Computed values

formula	system	theory	remark	per-cell infrared absorption intensity summed over x and y in the surface plane [km/mol]
α-cristobalite SiO2(101) with 4.9 single silanols per nm²	band of the O-H stretch of hydrogen-bonded OH bonded to Si (one mode per cell) at the reacting site before the step B-O-H* + Hf(NMe2)4 → B-O-Hf(NMe2)3* + HNMe2 (earlier: BCl3 binds at O-H and loses Cl as HCl, then H2O replaces the grafted group's Cl with OH, releasing HCl (twice)), 1.6 nm² cell	DFT (PBEsol)	not checked against measurements; rough, from few k-points	920